Computed values

Q: What does transition-state theory with Eckart tunneling on PBE0-D3(BJ)//ωB97X-D3(BJ) give for the gas-phase ligand exchange Pt(CH3)3Cp + AlCl3 → Pt(CH3)2CpCl + Al(CH3)Cl2 (remark: not checked against measurements; a lower saddle may exist)?
A: The log10 of the rate constant in cm³ molecule⁻¹ s⁻¹ (100 °C, high-pressure limit) is -26.0, the log10 of the rate constant in cm³ molecule⁻¹ s⁻¹ (200 °C, high-pressure limit) is -23.8, the log10 of the rate constant in cm³ molecule⁻¹ s⁻¹ (300 °C, high-pressure limit) is -22.4 and the log10 of the rate constant in cm³ molecule⁻¹ s⁻¹ (400 °C, high-pressure limit) is -21.4.

Q: What does r²SCAN molecular dynamics give for one impact of a neutral 5 eV O atom on restructured model of amorphous Si3N4 containing NH2 and NH (incident along the normal, on a line that passes 1.12 Å from N 4.2 Å below the top and 0.41 Å from Si 5.2 Å below the top, slab at 0 K, depths below the host's highest atom, negative above it) (remark: one trajectory, not a mean; a learned potential made the glass)?
A: The depth of the projectile (at 48.8 fs) is 2.89 Å, the depth of the projectile (at 56.3 fs) is 3.51 Å, the depth of the projectile (at 63.2 fs) is 3.92 Å, the depth of the projectile (at 67.4 fs) is 4.01 Å, the depth of the projectile (at 121.4 fs) is 4.10 Å and the depth of the projectile (at 193.4 fs) is 4.10 Å.

Task: estimate the B2GP-PLYP-D3(BJ)//ωB97X-D3(BJ) result for the gas-phase dissociation LaH(NEtMe)2 → LaH(NEtMe) + NEtMe (remark: not checked against measurements).
Answer: bond dissociation energy at 0 K 3.58 eV

Task: estimate the r2SCAN meta-GGA result for the Mo-Al compound Mo3Al in Pm-3n (Cr3Si-type structure, in tension along [100], other stresses relaxed) (remark: past the first instability in r2SCAN).
Answer: distance between the Mo-Mo neighbours that the load stretches most (at 35% tensile strain) 3.338 Å

Q: What does rev-vdW-DF2 on r²SCAN+rVV10 geometries give for the reaction Sn-O + NH3 → Sn-NH2 + H-O of one molecule with one Sn-O bond in amorphous ZnSnO3 (at one 2.04 Å bond picked as typical, with the attacked Sn bonded to 6 O, and the leaving O to 2 Sn and 1 Zn at angles of 127° and 128° to the bond) (remark: barely checked against measurements; a learned potential made the glass; other bonds change too; probably about 0.2 eV too low, to judge by coupled cluster on molecules; the search is unsure in glasses with a metal; includes the molecule's move from another atom, where it may react more easily; a higher saddle may lie on the way)?
A: The activation barrier (from the molecule's lowest state beside the bond) is 1.19 eV.

Q: What does r2SCAN meta-GGA give for O on the N sublattice at the Σ5 symmetric tilt grain boundary with (310) boundary plane and [001] tilt axis in rock-salt TiN (one solute atom per 0.57 nm²) (remark: not checked against measurements)?
A: The segregation energy from a substitutional site in bulk TiN (negative if bound) (most stable site) is -0.63 eV.

Task: estimate the GGA-PBEsol result for the band of the bend of GeH bonded to three Ge (2 modes per cell) at the reacting site before the step Ge-H* + Hf(NEtMe)4 → Ge-NEtMe* + HfH(NEtMe)3 on Ge(100)-(2×1), with one H on each dimer atom (1.3 nm² cell) (remark: not checked against measurements; rough, from few k-points).
Answer: infrared intensity (per cell, summed over both in-plane directions) 1100 km/mol

Task: estimate the DD-PBE0 on HSE06 geometries result for substitutional S on the O site next to substitutional Al on the Si site in quartz (SiO2) in P3_221 (charge +2, spin 1/2, about C1 symmetry, nucleus: O with 1 Si at 1.61 Å and 1 Al at 1.68 Å, 2.82 Å from the atom with the most spin).
Answer: isotropic ¹⁷O hyperfine coupling a -14.1 MHz, axial ¹⁷O hyperfine coupling b (A∥ = a + 2b) -4.59 MHz, quadrupole coupling eQVzz/h of ¹⁷O -4.26 MHz and net spin on the atom (in its Voronoi cell) 0.030 electrons

Q: What does r2SCAN meta-GGA give for nickel silicide (NiSi2) in Fm-3m (fluorite-type structure, in tension along [100], other stresses relaxed)?
A: The strain energy (at 1% tensile strain) is 0.4 meV/atom, the strain energy (at 2.5% tensile strain) is 2.2 meV/atom, the strain energy (at 5% tensile strain) is 9.0 meV/atom, the strain energy (at 7.5% tensile strain) is 20.3 meV/atom, the strain energy (at 10% tensile strain) is 36.7 meV/atom and the strain energy (at 12.5% tensile strain) is 57.2 meV/atom.

Task: estimate the GGA-PBEsol result for S substituting for Co at the Σ3 (112)[1-10] symmetric tilt grain boundary in fluorite CoSi2 (one solute atom per 1.04 nm²) (remark: not checked against measurements).
Answer: segregation energy from a substitutional site in bulk CoSi2 (negative if bound) (most stable site) -0.51 eV

Q: What does HSE06 hybrid DFT give for vanadium in an interstitial position next to a substitutional Au atom in diamond cubic Si in Fd-3m (net spin 2 μB at charge +2 and 1 μB at charge +1) (remark: may be a broken-symmetry spin state; such barriers missed their lab check, and real ones can be far lower)?
A: The Marcus capture barrier (electron capture at charge +2) is 2.49 eV, the classical capture barrier from the configuration-coordinate curves (hole capture at charge +1) is 0.00 eV and the Marcus capture barrier (hole capture at charge +1) is 0.00 eV.

Task: estimate the HSE06 hybrid DFT result for Ca on Al's site next to Mg on Al's site in wurtzite AlN in P63mc (charge +1, spin 3/2, about Cs symmetry, nucleus: Al with 4 N at 1.86 to 1.90 Å, 5.24 Å from the atom with the most spin, mean of 2 alike) (remark: a state with opposed spins is lower; the ground state is unsure; the isotropic part lacks core polarization).
Answer: principal ²⁷Al hyperfine value (smallest in size) -8.58 MHz, principal ²⁷Al hyperfine value (middle in size) -9.42 MHz and principal ²⁷Al hyperfine value (largest in size) -9.59 MHz

Q: What does HSE06 hybrid DFT give for B_Si with additional H near the SiO2/Si(001) interface of model 3 (7.7 Å into the Si from interface 1) (remark: one site in one model; the passivant doesn't stay bonded at the defect; its depth differs with its charge)?
A: The net spin moment (charge state -2) is 0.00 μB.

Task: estimate the HISS + one-dimensional multiphonon theory with HSE06 coupling result for a vacancy of O next to interstitial H in HfZrO4 in Pc (on the O site with 1 Hf + 2 Zr neighbours at a mean 2.11 Å, net spin 0 μB at charge +1 and 1 μB at charge 0) (remark: one charge is never the lowest (negative U); near or past the s-wave limit, so it only shows fast capture; such values missed their lab check badly, and real capture can be far faster).
Answer: direct multiphonon capture cross-section at 300 K (electron capture at charge +1) 2.1e-13 cm²

Q: What does r²SCAN ΔSCF on r²SCAN+rVV10 geometries give for an F atom (bonded to 3 Ta of the surface; one of 2 alike) of reacted MoF6 (split into F4Mo (on Ta) and 2 × F (on Ta)) on bare θ-TaN(0001), ending in Ta (coverage 1.12 per nm²) (remark: its lab check passed, but had no case like this; the surface is metastable, as it has a lower form; other products may be lower)?
A: The core-level F 1s binding energy (from the Fermi level, calibrated to one measured line) is 685.79 eV.

Q: What does optB88-vdW//rev-vdW-DF2 give for the decomposition of MoF5* to MoF4* + F* over silicon-terminated Mo3Si(110) with preadsorbed chlorine (7.4 atoms/nm²) (1.35 nm² cell) (remark: the same calculation in rev-vdW-DF2 missed its lab check on clean surfaces' barriers; the layer rearranges into a higher form than its reference, and a lower one may exist; it may split as it lands; the saddle has no imaginary mode on a rigid slab)?
A: The activation barrier from the adsorbed reactant is 0.57 eV.

Task: estimate the PBEsol ΔSCF on HSE06 geometries result for a Hf atom (bonded to 6 O at 2.01 to 2.22 Å; 2.2 Å from the defect's centre; 1.1 Å into the orthorhombic Hf0.5Zr0.5O2 from the interface) at an O vacancy (charge +2; at the interface) in a stack of o-Hf0.5Zr0.5O2(100)/a-Al2O3 heterostructure (remark: atoms' shifts narrowly missed their lab check; one small model of the interface; the alloy is an ordered stand-in; the frozen core made Hf's shifts 21% too large in test molecules).
Answer: core-level Hf 4f binding-energy shift (relative to the same atom without the defect) 0.77 eV, initial-state part of the Hf 4f shift (relative to the same atom without the defect) 0.76 eV and final-state (screening) part of the Hf 4f shift (relative to the same atom without the defect) 0.01 eV

Task: estimate the rev-vdW-DF2 result for Si3H8 adsorbed on Si-terminated IrSi(011) (axes b < a < c) precovered with 2.5 CH2CHCH2 per nm² (1.57 nm² cell) (remark: it may split as it lands).
Answer: net Bader charge on the adsorbate -0.01 e, work function change on adsorption 0.10 eV and highest harmonic wavenumber of the adsorbate 2154 cm-1

Task: estimate the HSE06 (relaxed in HSE06) result for Cl on O's site in amorphous In-Ga-Zn oxide (In:Ga:Zn = 2:1:1) (mean over sites) (remark: a learned potential made the glass; not checked against measurements; the sites that gave a value needn't be typical).
Answer: reaction energy of filling the O vacancy (negative if favourable) (from ½Cl2, charge 0 when empty and +1 when filled, Fermi level at the conduction band minimum) -1.60 eV and reaction energy of filling the O vacancy (negative if favourable) (from ½Cl2, charge +2 when empty and +1 when filled, Fermi level at the conduction band minimum) -1.78 eV

Task: estimate the HISS result for zinc substituting for hafnium near the interface of amorphous HfO2 on amorphous InGaZn4O7 (1.7 Å into the amorphous HfO2 from interface 1, at a site bonded to 7 O, Fermi level at the VBM of amorphous InGaZn4O7, against hcp Zn and hcp Hf) (remark: one site in one model; includes a wider rearrangement of the stack; a hybrid's energy for a metal is a doubtful reference; not checked against measurements).
Answer: formation energy (charge -1) 12.00 eV

Q: What does HSE06 on r²SCAN geometries give for an O atom (bonded to 1 Ga and 2 Zn at 1.81 to 1.96 Å) in amorphous gallium-zinc oxide (5:1 Ga:Zn) (defect-free, quenched sample 6) (remark: such values missed their lab check; a learned potential made the glass)?
A: The quadrupole coupling C_Q of ¹⁷O is 5.48 MHz.

Task: estimate the r²SCAN on HSE06 geometries result for substitutional Ta on the Hf site next to substitutional La on the Hf site in monoclinic HfO2 (charge +1, spin 1/2, about C1 symmetry, nucleus: Hf with 7 O at 2.02 to 2.49 Å, 2.04 Å from the atom with the most spin).
Answer: net spin on the atom (in its Voronoi cell) -0.012 electrons

Q: What does a mean-field microkinetic model on RPBE//rev-vdW-DF2 (worse than guessing on published processes) give for Ru deposited on Ru(10-15) by thermal ALD, precursor Ru(dmpd)2, first co-reactant O3, second co-reactant H2 (doses: 10 Pa for 2 s then 100 Pa for 10 s then 100 Pa for 10 s, with 5 s purges, dmpd: 2,4-dimethylpentadienyl) (remark: this model missed its lab check; every site acts as a step edge in the model; the precursor already loosens a ligand as it lands; the model has no sink for the precursor's carbon, so any that stays limits growth; no growth of Ru; that may be false, as this functional puts deposition too far uphill)?
A: The net Ru growth per cycle (100 °C) is 0.00 atoms/nm².

Q: What does transition-state theory on r²SCAN+rVV10 give for Zr adatom (single, isolated) on monolayer h-BN (remark: this method missed its lab check on barriers)?
A: The rate per path of hopping in the easiest direction (25 °C) is 5.2e+08 s⁻¹, the rate per path of hopping in the easiest direction (100 °C) is 3e+09 s⁻¹, the rate per path of hopping in the easiest direction (250 °C) is 2.1e+10 s⁻¹ and the rate per path of hopping in the easiest direction (400 °C) is 6.4e+10 s⁻¹.

Task: estimate the RPBE result for zirconium nitride (ZrN) in Fm-3m (in biaxial tension in (110), equal strains in the plane, free along its normal) (remark: not checked against measurements; in r2SCAN an instability sets in before the peak).
Answer: ideal biaxial strength (first peak of the true stress) 45.7 GPa and engineering biaxial strain at the peak stress 24 %

Task: estimate the optB88-vdW on rev-vdW-DF2 geometries result for an ordered monolayer of the phosphonic acid C12H24F3O3P (R-PO(OH)2 → RPO3H* + ½ H2, R = 12,12,12-trifluorododecyl) on (111) face of bare rhodium (4.6 molecules per nm², 2 per cell) (remark: not checked against measurements; noisy by about 0.05 eV).
Answer: work function of the uncoated surface 5.47 eV

Q: What does B2GP-PLYP-D3(BJ)//ωB97X-D3(BJ) give for the gas-phase dissociative ionization e⁻ + Sc(NEtMe)2(OH) → Sc(NEtMe)(OH)⁺ + NEtMe + 2 e⁻ (remark: not checked against measurements)?
A: The thermochemical threshold energy at 0 K is 9.02 eV.

Q: What does r²SCAN + T-matrix and Boltzmann transport give for P on Be's site in wurtzite BeO in P63mc (charge +1, no free-carrier scattering, 1e20 defects/cm³, averaged over directions) (remark: this method missed its lab check on dopants that give free carriers; the defect's scattering is probably a little low)?
A: The lattice thermal conductivity at 300 K (free paths limited by boundaries to 20 nm) is 38.5 W/(m K), the lattice thermal conductivity at 300 K (free paths limited by boundaries to 100 nm) is 71.8 W/(m K) and the lattice thermal conductivity at 300 K (free paths limited by boundaries to 1000 nm) is 97.5 W/(m K).

Task: estimate the rev-vdW-DF2 result for atomic Cl adsorbate on Si-terminated PtSi(011), indexed with b < a < c, with a preadsorbed F density of 5.1 per nm² (1.58 nm² cell) (remark: the surface itself rearranges; the layer rearranges into a higher form than its reference, and a lower one may exist).
Answer: net Bader charge on the adsorbate -0.68 e, work function change on adsorption -0.07 eV and highest harmonic wavenumber of the adsorbate 355 cm-1

Q: What does PBEsol ΔSCF on r²SCAN+rVV10 geometries give for an S atom (bonded to H and C, and to Pt of the surface) of intact adsorbed EtSH on bare Pt(111) (coverage 0.94 per nm²) (remark: its lab check passed, but had no case like this)?
A: The core-level S 2p3/2 binding energy (from the Fermi level, calibrated to one measured line) is 163.43 eV.

Q: What does r²SCAN with a full core hole give for an O atom (neighbours Zn at 2.03 Å (which has 4 O), Ga at 2.13 Å (5 O), In at 2.23 Å (6 O), In at 2.29 Å (6 O)) in amorphous InGaZnO4 of low density (5.24 g/cm³) (defect-free, quenched sample 5, 1 eV broadening, energy scale calibrated to ZnO's measured peak) (remark: not checked against measurements; a learned potential made the glass)?
A: The peak cross-section of the O K-edge absorption (1st of 2 peaks) is 1.15 Mb and the peak cross-section of the O K-edge absorption (2nd of 2 peaks) is 0.85 Mb.

Task: estimate the LAK on r²SCAN geometries result for an O atom (bonded to 2 In and 2 Ga; 3.84 Å from the defect) at an O vacancy with one H 3.4 Å away (charge +1; as H on metal; the missing O was bonded to 1 In and 3 Ga; the metals nearest to the vacant site are Ga at 1.8 Å, Ga at 2.0 Å, Ga at 2.2 Å, In at 2.7 Å and Ga at 3.3 Å) in amorphous indium-gallium oxide (1:2 In:Ga) (remark: such values missed their lab check; a learned potential made the glass).
Answer: quadrupole coupling C_Q of ¹⁷O -1.40 MHz